First-principles data

At the r²SCAN + T-matrix and Boltzmann transport level, the point defect C_Be in wurtzite beryllium monoxide (1×10²⁰ cm⁻³ defects in the -2 charge state, C displaced on relaxation into an interstitial–vacancy-like pair, without phonon–carrier scattering) (remark: this method missed its lab check on dopants that give free carriers; the defect's scattering is probably a little low) shows a mean defect scattering rate of 3 THz phonons of 4.9 ns⁻¹, a mean defect scattering rate of 4 THz phonons of 25 ns⁻¹, a mean defect scattering rate of 6 THz phonons of 260 ns⁻¹, a mean defect scattering rate of 8 THz phonons of 220 ns⁻¹, a mean defect scattering rate of 12 THz phonons of 200 ns⁻¹ and a mean defect scattering rate of 16 THz phonons of 210 ns⁻¹.
At the HSE06 (partly with r²SCAN force constants) + T-matrix and Boltzmann transport level, the point defect Gd_Ga in monoclinic gallium sesquioxide (oct. Ga site, uncharged, defect conc. 1E20/cm³) (remark: the same calculation in r2SCAN missed its lab check) shows a mean defect scattering rate of 1.5 THz phonons of 8.3 ns⁻¹, a mean defect scattering rate of 2 THz phonons of 130 ns⁻¹, a mean defect scattering rate of 3 THz phonons of 100 ns⁻¹, a mean defect scattering rate of 4 THz phonons of 71 ns⁻¹ and a mean defect scattering rate of 6 THz phonons of 65 ns⁻¹.
According to r²SCAN + T-matrix and Boltzmann transport, the point defect Cr_i in c-boron nitride (neutral, defect concentration 1 × 10²⁰ cm⁻³) (remark: this method missed its lab check; rough, as an atom is too loosely held to be harmonic) has a mean defect scattering rate of 3 THz phonons of 78 ns⁻¹, a mean defect scattering rate of 4 THz phonons of 44 ns⁻¹, a mean defect scattering rate of 6 THz phonons of 110 ns⁻¹, a mean defect scattering rate of 8 THz phonons of 440 ns⁻¹, a mean defect scattering rate of 12 THz phonons of 240 ns⁻¹ and a mean defect scattering rate of 16 THz phonons of 230 ns⁻¹.
According to PBEsol (partly with r²SCAN force constants) + T-matrix and Boltzmann transport, the point defect H_Te in ZnTe (zinc telluride) (1×10²⁰ cm⁻³ defects in the +1 charge state, H displaced on relaxation into an interstitial–vacancy-like pair, without phonon–carrier scattering) (remark: the same calculation in r2SCAN missed its lab check on dopants that give free carriers; the defect's scattering is probably a little low) has a mean defect scattering rate of 0.5 THz phonons of 0.84 ns⁻¹, a mean defect scattering rate of 1 THz phonons of 30 ns⁻¹, a mean defect scattering rate of 1.5 THz phonons of 72 ns⁻¹ and a mean defect scattering rate of 2 THz phonons of 79 ns⁻¹.
At the r²SCAN + T-matrix and Boltzmann transport level, interstitial O in AlSb in F-43m (neutral, 1e20 defects/cm³) (remark: this method missed its lab check; rough, as an atom is too loosely held to be harmonic) shows a mean defect scattering rate of 0.5 THz phonons of 0.035 ns⁻¹, a mean defect scattering rate of 1 THz phonons of 2.0 ns⁻¹, a mean defect scattering rate of 1.5 THz phonons of 48 ns⁻¹, a mean defect scattering rate of 2 THz phonons of 44 ns⁻¹ and a mean defect scattering rate of 3 THz phonons of 43 ns⁻¹.
According to PBEsol (partly with r²SCAN force constants) + T-matrix and Boltzmann transport, the point defect C_Al in corundum (aluminum(III) oxide) (1E20 defects/cc, defect charge -1, free-carrier scattering off) (remark: the same calculation in r2SCAN missed its lab check on dopants that give free carriers; the defect's scattering is probably a little low) has a mean defect scattering rate of 2 THz phonons of 0.96 ns⁻¹, a mean defect scattering rate of 3 THz phonons of 5.2 ns⁻¹, a mean defect scattering rate of 4 THz phonons of 21 ns⁻¹, a mean defect scattering rate of 6 THz phonons of 180 ns⁻¹, a mean defect scattering rate of 8 THz phonons of 160 ns⁻¹ and a mean defect scattering rate of 12 THz phonons of 190 ns⁻¹.
According to r²SCAN + T-matrix and Boltzmann transport, the point defect Na_Ga in ZnInGaO4 (IGZO) in R3m (modeled as ordered, q = -2 defects at 1E20/cm³, no phonon scattering by electrons or holes) (remark: this method missed its lab check on dopants that give free carriers; the defect's scattering is probably a little low; the real, disordered material conducts heat much less well) has a mean defect scattering rate of 1.5 THz phonons of 2.4 ns⁻¹.